Computed values

DFT (PBE) gives CsRbFe₄As₄ (space group Cmmm, #65) a formation energy from the elements of -0.3 eV per atom. DFT (PBE) gives YGaAlN₃ (space group Cm, #8) (+1.5% uniaxial strain along [100]) a low-frequency dielectric constant of 14. DFT (PBE) gives In₄Ga₄P₅As₃ (space group Cm, #8) (+1.6% uniaxial strain along [010]) a largest As–ligand distance in the first coordination shell of 2.636 Å and a mean ε_trans of -0.385 %. DFT (PBEsol) predicts that CdZnW2O8 (space group P2) (-3% biaxial strain in the (001) plane) has an a of 4.693 Å, a cell parameter along the b axis of 5.668 Å, a lattice constant c of 5.141 Å, a mass density of 8.182 g/cc, a ⟨d_NN⟩ of 1.890 Å and a shortest bond length from O to its first coordination sphere of 1.794 Å. DFT (LDA) gives a freestanding sheet of GeBiSbTe₄ (+0.5% biaxial strain in its plane) (remark: doubtful) a conduction band minimum below the vacuum level of 5.3 eV. PBE+D3(BJ) predicts that NbSSe (space group P6̄m2, #187) (+1.5% uniaxial strain along [0001]) has a strain energy per atom of 0.637 meV atom⁻¹ and a tension-positive uniaxial stress of 0.883 GPa. DFT (PBE) gives SiGe (space group R3̄m, #166) (+3% biaxial strain in the (10-10) plane, other dimensions held) a ⟨d_NN⟩ of 2.456 Å, a shortest bond length from Ge to its first coordination sphere of 2.480 Å and a largest Ge–ligand distance in the first coordination shell of 2.504 Å. MS2 gives cubic Rb₂KCrF₆ a largest single-site spin moment (m_max) of 2.717 Bohr magnetons.